First-principles data

Q: What does MACE-MPA-0 (machine-learned potential) give for Y2Pt3PdGa2 (space group P3m1)?
A: The K_0 is 116 GPa.

Q: What does WC give for Ba4AsTe3 (space group Pm-3m)?
A: The K_0 is 33 GPa.

Q: What does r2SCAN give for Mg2AlTaO6 (space group R3)?
A: The K_0 is 203 GPa.

Task: estimate the PBEsol result for rhombohedral potassium indium bismuth iodide K2InBiI6 (space group R3).
Answer: K_0 14 GPa

Q: What does r2SCAN give for tetragonal hafnium cobalt germanide HfCoGe2 (space group P4/nmm)?
A: The K_0 is 144 GPa.

Q: What does PBEsol give for orthorhombic Ta2TiMo9 intermetallic (space group Immm)?
A: The K_0 is 255 GPa.

Q: What does SevenNet-l3i5 (machine-learned potential) give for rhombohedral ordered LaAs0.8P0.2 (space group R-3m)?
A: The K_0 is 66 GPa.

Q: What does MACE-MPA-0 (machine-learned potential) give for cubic manganese rhodium cobalt germanide MnRhCoGe (space group F-43m)?
A: The K_0 is 204 GPa.

Task: estimate the r2SCAN result for hexagonal CoPtNi6 intermetallic (space group P-6m2).
Answer: K_0 220 GPa

Task: estimate the MACE-MPA-0 (machine-learned potential) result for cubic iron cobalt germanide Fe2CoGe (space group F-43m).
Answer: K_0 206 GPa

Q: What does SevenNet-0 (machine-learned potential) give for CrB-type YSi?
A: The K_0 is 89 GPa.

Q: What does PET-OMat-S (machine-learned potential) give for tetragonal yttrium aluminum sulfide Y4AlS3 (space group I4/mmm)?
A: The K_0 is 75 GPa.

Task: estimate the HSE06 result for tetragonal TaIr3 intermetallic (space group I4/mmm).
Answer: K_0 359 GPa

Q: What does PET-OMAD-S (machine-learned potential) give for tetragonal MgHfPtZn intermetallic (space group P42/mmc)?
A: The K_0 is 129 GPa.

Task: estimate the MACE-MPA-0 (machine-learned potential) result for MgAlInGeO6 (space group R3).
Answer: K_0 168 GPa

Q: What does SevenNet-l3i5+D3(BJ) (machine-learned potential) give for CrVO4-type GaPO4 (constrained to the AlPO4 lattice)?
A: The K_0 is 159 GPa.

Task: estimate the EAM (force field) result for tetragonal Ta2Pt intermetallic (space group I4/mcm).
Answer: K_0 195 GPa

Task: estimate the PBEsol result for trigonal sodium chromium bromide Na3CrBr6 (space group P-31c).
Answer: K_0 17 GPa

Task: estimate the PBEsol result for tetragonal Rb2SnH5F (space group I4mm).
Answer: K_0 15 GPa

Task: estimate the PBEsol result for orthorhombic NiPd3 intermetallic (space group Cmmm) (constrained to the PtPd3 lattice).
Answer: K_0 141 GPa

Q: What does PET-OMAD-S (machine-learned potential) give for Ag4SeO5 (space group I4/m)?
A: The K_0 is 125 GPa.

Task: estimate the PBEsol result for tetragonal Ti3VRh4 intermetallic (space group I4/mmm).
Answer: K_0 213 GPa

Q: What does HSE06 give for HfTiNbGa (space group P4mm)?
A: The K_0 is 125 GPa.

Q: What does SevenNet-0 (machine-learned potential) give for cubic calcium vanadium oxide CaV2O4 (space group Fd-3m) (remark: doubtful: the cell is unstable against strain in DFT)?
A: The K_0 is 133 GPa.